| Crystal | System | Method | Result |
|---|---|---|---|
| substitutional Hf on one Si site 5.6 Å below the Si-terminated ZrSi2(021) surface | c < a < b setting, Hf moves off the lattice site on relaxation | rev-vdW-DF2 | height of Hf above the clean surface's top atoms -5.92 Å; displacement of Hf from the lattice site 0.94 Å; distance from Hf to the nearest Si 2.79 Å; distance from Hf to the nearest Zr 2.82 Å; Bader charge of Hf 0.79 e; largest displacement of a host atom 0.43 Å |
| substitutional Hf on the Si site 4.6 Å below the Si/Ti-terminated C54-TiSi2(131) surface | axis convention a < b < c | rev-vdW-DF2 | height of Hf above the clean surface's top atoms -4.54 Å; displacement of Hf from the lattice site 0.04 Å; distance from Hf to the nearest Ti 2.66 Å; distance from Hf to the nearest Si 2.68 Å; Bader charge of Hf 0.83 e; largest displacement of a host atom 0.19 Å |
| Hf_Si defect 5.0 Å beneath the Si/Ti-terminated (210) surface of TiSi | a > c > b | rev-vdW-DF2 | height of Hf above the clean surface's top atoms -4.66 Å; displacement of Hf from the lattice site 0.58 Å; distance from Hf to the nearest Ti 2.59 Å; distance from Hf to the nearest Si 2.64 Å; Bader charge of Hf 0.33 e; largest displacement of a host atom 0.49 Å |